Calculated properties

- InGaZnO$_4$ (amorphous), Zn atom (neighbours O at 1.90, 1.96 and 1.98 Å; nearest metal Zn at 3.14 Å; 2.8 Å from the defect) at interstitial H (charge +1; as a hydroxyl; nearest metals Zn at 2.3 Å, Ga at 2.4 Å, Zn at 2.8 Å, In at 3.0 Å and Ga at 3.1 Å): HSE06 ΔSCF on r²SCAN geometries (remark: not checked against measurements; a learned potential made the glass; the structure isn't a minimum in HSE06; includes a lasting rearrangement of the glass; without the cell's charged background, about 0.2 eV higher per unit of positive charge) Zn 2p XPS binding energy shift vs. the mean over Zn atoms in the defect-free film 0.71 eV
- clean AlN(0001)-2×2 with Al adatoms, reaction H2(g) → H* + H* (dissociative adsorption; H goes to the Al rest atom and H to the Al adatom) at an adatom and the nearest rest atom (bare Al and bare Al), 1.00 nm² cell: r²SCAN+rVV10 Δμ$_⊥$ per cell (TS minus unreacted surface, positive toward vacuum) 0.06 e Å, change in the cell's outward dipole (with the products adsorbed, from the surface before the step) 0.02 e Å
- ruthenium (0001) surface with an ordered (2×2) oxygen adlayer in hcp hollows at 1/4 monolayer coverage, reaction MoF6 → MoF5* + F*, supercell area of 1.01 nm²: r²SCAN+rVV10 d$_{TS}$(Mo–F) of the bond cleaved in the reaction 2.60 Å, lower limit of the transition-state imaginary frequency 99 cm-1, zero-point correction to the activation energy measured from the separated reactants 0.00 eV
- gallium(III) arsenide (GaAs) (F$\bar{4}$3m, No. 216), intrinsic stacking fault (ISF) on (111), n-type, carrier concentration 2×10²⁰ cm⁻³: LDA on r²SCAN geometries (remark: not checked against measurements) fault energy per unit area 50.8 mJ/m²
- Ti-decorated Σ9 (114)[1$\bar{1}$0] symmetric tilt grain boundary in bcc Mo, substitutional at Mo site, 2.37 solute atoms/nm²: LAK + Landauer transport (remark: the same calculation in r2SCAN missed its lab check on pure metals' clean boundaries; may not be converged) segregation-induced change in GB specific resistance -0.029 fΩ m², AR 0.930 fΩ m², mean electron reflectance 52.4 %, areal Landauer conductance 0.5636 ×10¹⁵ S/m²
- Sn adatom on a free-standing InSe monolayer containing a single top-layer Se vacancy, deposited from above, final relaxed position: r²SCAN+rVV10 (remark: this method missed its lab check) height above the mid-plane of the sheet 3.56 Å
- gas-phase ion-pair process e⁻ + MoCl$_2$(NH$_2$) → MoCl$_2$⁺ + NH$_2$⁻ + e⁻: ωB97M-V//ωB97X-D3(BJ) (remark: not checked against measurements) thermochemical onset at 0 K 11.65 eV
- a regular Si-Si bond near the interface of Si4O5N2 on Si(001), 0.1 Å into the amorphous Si4O5N2 from interface 2, total charge 0, reaction: among the atoms of Si-Si + H2O, a step that breaks Si-Si and O-H and forms Si-H, Si-O and Si-H: r2SCAN (remark: one path at one site in one model; not checked against measurements) energy of the final state relative to the initial state 1.38 eV
- perovskite-phase BaZrO$_3$ with Ca occupying 1 of the Ba sites in 8 formula units, stress-free, space group Pm, pseudocubic axes a ≤ b ≤ c, single domain at 0 K and fixed strain: PBEsol (remark: not checked against measurements; the cell is polar, so this may be a frozen ferroelectric's response) effective dielectric constant along the a axis over a ±1 MV/cm field range 52.6, field-induced polarization along a at 1 MV/cm 4.57 μC/cm2, stored energy density at 1 MV/cm along a 2.28 J/cm³
- (In, Sb) co-doped rutile TiO$_2$ with 4 In and 4 Sb on Ti sites in 8 formula units, stress-free P$\bar{4}$21m cell, most stable ordering found, in the frame of the ideal rutile cell with a ≤ b: PBEsol (remark: the same calculation in r2SCAN+rVV10 missed its lab check; undoped rutile TiO2 comes out much too soft) soft TO mode frequency for E ∥ a 105 cm-1, b-axis soft-mode frequency 105 cm-1, soft-mode wavenumber along c 267 cm-1
- polar Pca2₁ phase of HfO$_2$ with 12.5 cat.% Dy and compensating vacancies on 3.12% of O sites, fully relaxed, one Hf$_{28}$Dy$_4$O$_{62}$ SQS, uniform shift-across (SA) switching path through Pbcm, O passing through the cation planes: r²SCAN+rVV10 mean anion displacement relative to the cations 0.754 Å, average dynamical charge per anion along the switching path -2.02 e
- otherwise H-covered Si(110), band of the Si-H stretch of SiH bonded to Ge and two Si (one mode per cell) at the reacting site before the step SiH4(g) → SiH3* + H* (at two bonded surface atoms (bare Ge and bare Ge)), 1.3 nm² cell: PBEsol wave number (harmonic) 2061 cm-1
- reaction Ir(CH2CHCHCH2)Cp(g) → Ir(s) + 9/2 C2H2(g) + H2(g): rev-vdW-DF2 (remark: this method missed its lab check, putting depositions too far uphill) electronic energy of reaction 8.86 eV, thermodynamic driving force as ΔG of reaction at 200 °C, each gas at 1 bar 4.81 eV, thermodynamic driving force as ΔG of reaction at 300 °C, each gas at 1 bar 4.08 eV, thermodynamic driving force as ΔG of reaction at 400 °C, each gas at 1 bar 3.35 eV
- acetylacetone (enol) adsorbed on bare NiSi(010), in the setting Pnma, whose b is the shortest axis, molecular adsorption, coverage 0.89 nm⁻²: rev-vdW-DF2 (remark: not checked against measurements; may include a relaxation of the slab itself; the thin slab distorts; the surface is metastable, as it has a lower form) adsorption energy, defined as E(adsorbate/surface) − E(surface) − E(free adsorbate) -2.06 eV
- β-silicon carbide, Bi atom occupying a C lattice site (Bi$_{\mathrm{C}}$), q = +1, n$_{def}$ = 1 × 10²⁰ cm⁻³, no scattering by free carriers: HSE06 (partly with r²SCAN force constants) + T-matrix and Boltzmann transport (remark: the same calculation in r2SCAN missed its lab check on dopants that give free carriers; the defect's scattering is probably a little low) drop in κ$_{lat}$ at room temperature 72 %, 1/κ$_{defective}$ − 1/κ$_{pristine}$ at room temperature 4.7 m K/kW
- bare α-quartz SiO2(0001), closed by siloxane bridges, reaction Hf(NEtMe)4 → Hf(NEtMe)3* + NEtMe* (dissociative adsorption), surface supercell of 1.44 nm²: HSE06-D3(BJ)//r²SCAN+rVV10 (remark: not checked against measurements; may be largely strain) reaction energy from separated reactants to product 2.23 eV
- copper dialuminide (CuAl$_2$) (I4/mcm, No. 140), 1/2[1$\bar{1}$1](110) slip, cut between adjacent atomic planes with a spacing of 1.35 Å: r2SCAN modulus of the Burgers vector for this slip 4.875 Å
- Fe2P-type Pt$_2$Ge, structure optimized with r2SCAN: r²SCAN + Boltzmann transport with a constant mean free path (remark: not checked against measurements) [ρ(B) − ρ(0)]/ρ(0) (orbital, B ⊥ J, mean of three axes, Bλ = 100 T nm) 1.6 %, [ρ(B) − ρ(0)]/ρ(0) (orbital, B ⊥ J, mean of three axes, Bλ = 1000 T nm) 52 %, orbital magnetoresistance with field parallel to current (average of three axes, B times mean free path = 100 T nm) 0.48 %, orbital magnetoresistance with field parallel to current (average of three axes, B times mean free path = 1000 T nm) 12 %
- Ca$_5$Pb$_3$ (P6$_3$/mcm, No. 193), structure optimized with r2SCAN: LAK + Boltzmann transport with a constant mean free path (remark: not checked against measurements) [ρ(B) − ρ(0)]/ρ(0) (orbital, B ⊥ J, mean of three axes, Bλ = 100 T nm) 2.9 %, [ρ(B) − ρ(0)]/ρ(0) (orbital, B ⊥ J, mean of three axes, Bλ = 1000 T nm) 60 %, orbital magnetoresistance with field parallel to current (average of three axes, B times mean free path = 100 T nm) 1.1 %, orbital magnetoresistance with field parallel to current (average of three axes, B times mean free path = 1000 T nm) 15 %
- transition state of the gas-phase reaction MoO2Br2 + Si(OH)(NH2)3 → MoO2(OSi(NH2)3)Br + HBr, singlet path; second reactant: a molecular model of a silanol on nitride; surface modeled: silicon nitride: ωB97X-D3(BJ) (remark: another of the model's groups binds in the highest saddle, which may lie too low) r_H–Br (forming bond) 1.59 Å, Mayer bond order of the forming H-Br bond 0.67
- ZrSi (Cmcm), Si on Zr's site paired with one Zr vacancy: r2SCAN (remark: this method missed its lab check on diffusion in compounds; a lower path may exist) migration barrier along the a axis 2.75 eV, activation energy for diffusion along a (formation + migration), stoichiometric crystal at 300 °C 8.07 eV, a-direction migration barrier E$_m$ (reference: lowest metastable intermediate on the path) 2.66 eV, migration energy along the b axis 3.28 eV, E$_f$ + E$_m$ for diffusion along [010], stoichiometric crystal at 300 °C 8.59 eV, b-direction migration barrier E$_m$ (reference: lowest metastable intermediate on the path) 3.19 eV
- LaPd$_2$Al$_3$ (P6/mmm, No. 191), structure optimized with r2SCAN: r²SCAN + SOC product of bulk resistivity and electron mean free path for current along a, with constant mean free path 10.8 ×10⁻¹⁶ Ω m², c-axis ρ₀λ figure of merit in the constant-mean-free-path approximation 15.6 ×10⁻¹⁶ Ω m², ρλ (constant λ, from direction-averaged σ) 12.0 ×10⁻¹⁶ Ω m²
- LuPt$_2$Si (Pnma, No. 62), r²SCAN geometry, cell setting with c < b < a: PBEsol + Boltzmann transport with a constant mean free path (remark: the same calculation in r2SCAN missed its lab check) effective carrier density derived from the magnitude of the averaged Hall coefficient at 295 K 1.72 ×10²² cm⁻³, μ$_H$/λ at 295 K (mean free path λ in nm) 1.62 cm²/Vs
- Al (Fm-3m), Cu migration by the vacancy mechanism, path: the lowest for long-range travel, on Al's site, paired with a vacancy of Al: RPBE migration energy barrier 0.50 eV
- gas-phase reaction Sn(OH)2 → Sn(OH) + OH: CCSD(T)//PBE0-D3(BJ) (remark: not checked against measurements) bond strength as the dissociation enthalpy at T = 298 K 400.8 kJ mol⁻¹
- a-InGaZnO (In:Ga:Zn = 3:1:1), O atom (neighbours Ga at 1.88 Å (which has 4 O), In at 2.13 Å (5 O), In at 2.20 Å (5 O), In at 2.59 Å (4 O); 2.74 Å from the defect) at an O vacancy (charge 0; the missing O was bonded to 2 In and 1 Zn; nearest metals In at 2.0 Å, Zn at 2.1 Å, In at 2.6 Å, In at 2.7 Å and Ga at 3.4 Å): r2SCAN (remark: such values missed their lab check; a learned potential made the glass; it may ionize in a larger cell) C_Q(¹⁷O) 2.65 MHz, quadrupole asymmetry parameter η 0.39
- wurtzite zinc(II) oxide (P6$_3$mc, No. 186), oxygen divacancy (Va$_{\mathrm{O}}$–Va$_{\mathrm{O}}$), charge +1, spin 1/2, about C1 symmetry, nucleus: O with 4 Zn at 1.94 to 1.99 Å, 1.94 Å from the atom with the most spin, mean of 2 alike: PBEsol on HSE06 geometries (remark: this charge is never the stable one) ¹⁷O isotropic hyperfine coupling constant -17.9 MHz, ¹⁷O dipolar hyperfine coupling T (A∥ = a$_{iso}$ + 2T) -3.87 MHz, oxygen-17 quadrupole coupling constant (QCC) -0.96 MHz, ∫(ρ↑ − ρ↓) dV over the atom's Voronoi cell 0.027 electrons
- amorphous In-Ga-Zn oxide (In:Ga:Zn = 2:1:1), In atom (bonded to 6 O; 3.97 Å from the defect) at interstitial H (charge -1; as H on metal; nearest metals Zn at 1.6 Å, In at 2.0 Å, In at 2.4 Å, Zn at 2.8 Å and Ga at 3.7 Å): HSE06 on r²SCAN geometries (remark: such values missed their lab check, which had only other elements; a learned potential made the glass; usually not the lowest form at this charge; includes a lasting rearrangement of the glass) C_Q(¹¹⁵In) -86 MHz
- O vacancy with extra NH, near the a-HfO$_2$/a-InGaZn$_4$O$_7$ interface, distance from interface 1 into the amorphous HfO$_2$: 0.2 Å: TASK (remark: one site in one model; one charge is only metastable; the glass itself may hold the carrier; the passivant doesn't stay bonded at the defect; includes a wider rearrangement of the stack; the same calculation in HSE06 missed its lab check) ε(+4/+3) − E$_{VBM}$, a-InGaZn$_4$O$_7$ -0.12 eV
- 1,2,4-triazole adsorbed on bare β-Mo2N(001), coverage 0.69 per nm², intact: vdW-DF2 (remark: the same calculation in r2SCAN+rVV10 missed its lab check; the surface is metastable, as it has a lower form) adsorption energy, defined as E(adsorbate/surface) − E(surface) − E(free adsorbate) -1.34 eV
- TaBr$_2$* + H* → TaBr* + HBr* on Si-terminated TaSi$_2$(10$\bar{1}$2): RPBE//rev-vdW-DF2 energy barrier measured from the isolated adsorbed reactants 1.33 eV
- the gas-phase dissociative electron attachment e⁻ + Ru(CO)3(py) → Ru(CO)3⁻ + pyridine, py: pyridine: ωB97M-V//ωB97X-D3(BJ) (remark: not checked against measurements) thermochemical onset at 0 K -0.05 eV